DFT results

r2SCAN gives monoclinic Cu2Mg10Zn13Te24 (Pm) a calculated direct band gap of 1.71 eV.